Calculated properties

freestanding (-101)-oriented monoclinic Hf0.5Zr0.5O2 (P21/c) thin film with a thickness of 8 cation layers, Hf and Zr ordered on alternate planes, bare slab biaxially strained by +3% by r2SCAN+rVV10 (remark: the same calculation in HSE06 missed its lab check; the k-mesh can miss a band edge) -> IP (bulk VBM, average of both sides) 6.54 eV
wurtzite AlN (space group P63mc), B on Al's site next to a vacancy of Al, charge -2, spin 1/2, about C1 symmetry by HSE06 -> summed spin population Σρ(Al) 0.01 electrons, summed spin population Σρ(B) -0.01 electrons, summed spin population Σρ(N) 1.00 electrons